| formula | symmetry | functional | remark | heat of formation [eV/atom] |
|---|---|---|---|---|
| Cd4Zn2Se5Te | P3m1 | HSE06 | doubtful: it includes the strain energy of another functional's geometry | -0.7 |